Calculated properties

titanium technetium oxide (TiTc2O6) (P-31m) | r2SCAN linear response | Curie-Weiss temperature by linear response -2171 K
K2CoPdF6 (P-1), transition: Curie | r2SCAN linear response | Curie-Weiss temperature by linear response -518 K | magnon bandwidth by linear response 167 meV | spin-wave stiffness by linear response 1768 meV Å²
rubidium cobalt iron oxide (Rb2CoFeO4) (Pc), transition: Curie | r2SCAN linear response | Curie-Weiss temperature by linear response -1284 K | magnon bandwidth by linear response 211 meV | spin-wave stiffness by linear response 3148 meV Å²
strontium calcium cobalt nitride (SrCaCo2N2) (Pmmm), transition: Néel | r2SCAN linear response | Curie-Weiss temperature by linear response -797 K | magnon bandwidth by linear response 585 meV | magnon speed by linear response 295.3 km/s
copper palladium oxide (CuPdO2) (I4122), transition: Néel | r2SCAN linear response | Curie-Weiss temperature by linear response -143 K
barium chromium ruthenium oxide (Ba2CrRuO6) (P63mc), transition: Curie | r2SCAN linear response | Curie-Weiss temperature by linear response -990 K | magnon bandwidth by linear response 216 meV
FK3Mn2P2 (P4/nmm), transition: Néel | r2SCAN linear response | Curie-Weiss temperature by linear response -2440 K | magnon bandwidth by linear response 149 meV | magnon speed by linear response 41.6 km/s
ZnCoSe2 (I-42d), transition: Néel | r2SCAN linear response | Curie-Weiss temperature by linear response -436 K | magnon bandwidth by linear response 85 meV | magnon speed by linear response 35.9 km/s
barium chromium osmium oxide (Ba2CrOsO6) (Fm-3m), transition: Curie | PBE linear response | Curie-Weiss temperature by linear response -882 K | magnon bandwidth by linear response 209 meV
strontium iron selenide (SrFe2Se4) (I4/m), transition: Néel | r2SCAN linear response | Curie-Weiss temperature by linear response -2005 K | magnon bandwidth by linear response 221 meV | magnon speed by linear response 102.7 km/s
KMnCl3 (Pm-3m), transition: Néel | r2SCAN linear response | Curie-Weiss temperature by linear response -254 K | magnon bandwidth by linear response 24 meV | magnon speed by linear response 10.7 km/s; vs measured: KMnCl3 (tetragonal): Curie-Weiss temperature = -122 K
PdRuF6 (R-3) | r2SCAN linear response | Curie-Weiss temperature by linear response -38 K
TiMnFe2Co4 (I4/mmm), transition: Curie | PBE linear response | Curie-Weiss temperature by linear response 1171 K | magnon bandwidth by linear response 1068 meV | spin-wave stiffness by linear response 433 meV Å²
alpha-MnAs (P63/mmc), transition: Curie | PBE linear response | Curie-Weiss temperature by linear response 733 K | magnon bandwidth by linear response 242 meV; vs measured: Curie-Weiss temperature = 270 K (NiAs type, approximate, from paramagnetic NiAs-type phase above 398 K)
bismuth ruthenium technetium oxide (BiRuTcO6) (P-31c), transition: Curie | r2SCAN linear response | Curie-Weiss temperature by linear response -843 K | magnon bandwidth by linear response 141 meV
CsVBr3 (P63/mmc), transition: Néel | PBE+U linear response | Curie-Weiss temperature by linear response -276 K
barium cerium manganese oxide (Ba4CeMn3O12) (R-3m) | r2SCAN linear response | Curie-Weiss temperature by linear response -219 K
molybdenum chloride (Mo2Cl9) (P1) | r2SCAN linear response | Curie-Weiss temperature by linear response 221 K
cesium cobalt oxide (CsCoO2) (I-42d), transition: Néel | PBE+U linear response | Curie-Weiss temperature by linear response -1104 K | magnon bandwidth by linear response 172 meV | magnon speed by linear response 54.5 km/s
TlFeSe2 (C2/m), transition: Néel | r2SCAN linear response | Curie-Weiss temperature by linear response -2283 K | magnon bandwidth by linear response 235 meV | magnon speed by linear response 96.7 km/s
Mn3Fe2Se6 (C222), transition: Curie | r2SCAN linear response | Curie-Weiss temperature by linear response -1212 K
TcMnAs (P-62m), transition: Curie | r2SCAN linear response | Curie-Weiss temperature by linear response 799 K | magnon bandwidth by linear response 154 meV
HNaSe2V2 (C2/m), transition: Néel | r2SCAN linear response | Curie-Weiss temperature by linear response -1387 K | magnon bandwidth by linear response 422 meV | magnon speed by linear response 119.7 km/s
F6O2RuV (P21), transition: Néel | r2SCAN linear response | Curie-Weiss temperature by linear response -472 K | magnon bandwidth by linear response 140 meV | magnon speed by linear response 53.6 km/s